Simulation summary

At the r²SCAN level, RuTa6W3 [P21/m] shows a D(EF) of 0.52 per eV per atom.
According to r²SCAN+rVV10, SrMgTe2 [R-3m] has a formation enthalpy of -1.48 eV/atom.
According to r²SCAN+rVV10, In3Se3Te [R-3] has a ρλ product along the least favorable axis of 146 ×10⁻¹⁶ Ω m².
At the r²SCAN level, YCo3C [Pm-3m] shows a Re(ε) at 633 nm of 11 and an ε2 at 633 nm of 24.
According to r²SCAN+rVV10, Fr3SeTe [P-6] has a convex hull distance ΔE_hull of 0.0 meV atom⁻¹, a mass density of 5.91 g cm⁻³ and a formation energy E_f calculated with spin–orbit coupling (SOC) of -1.164 eV/atom.
At the r²SCAN level, AmO8P2Sr2 [R-3m] shows a formation enthalpy of -3.06 eV/atom.
At the r²SCAN level, MnNiP2 [Pmc21] (remark: metallic, and in good metals electrons carry most of the heat) shows a B/G of 0.94, a longitudinal wave velocity of 6.09 km/s, a transverse speed of sound of 4.04 km/s, an average acoustic velocity of 4.42 km/s, a Debye temperature (ΘD) of 573 K and a κL,min of 1.5 W m-1 K-1.
According to r²SCAN, AlPt5Si [P4/mmm] (remark: metallic, and in good metals electrons carry most of the heat) has a B/G of 2.56, a longitudinal wave velocity of 4.72 km/s, a transverse speed of sound of 2.39 km/s, an average acoustic velocity of 2.68 km/s, a Debye temperature (ΘD) of 323 K and a κL,min of 0.87 W m-1 K-1.
According to r²SCAN, AsNi6Sb [P4/mmm] has a spectral reflectance R(λ) at 450 nm of 48 %, a spectral reflectance R(λ) at 550 nm of 60 %, a spectral reflectance R(λ) at 633 nm of 66 % and a spectral reflectance R(λ) at 650 nm of 66 %.
At the HSE06 level, HgZnS2 [P3m1] shows a calculated E_gap of 1.43 eV.
At the r²SCAN level, CuMnNbS4 [Imma] (remark: metallic, and in good metals electrons carry most of the heat) shows a B/G of 2.53, a longitudinal wave velocity of 5.31 km/s, a transverse speed of sound of 2.70 km/s, an average acoustic velocity of 3.03 km/s, a Debye temperature (ΘD) of 341 K and a κL,min of 0.85 W m-1 K-1.
According to r²SCAN+rVV10, C16H14Cl2CuN4S2 [P21/c] has a formation enthalpy of -0.05 eV/atom.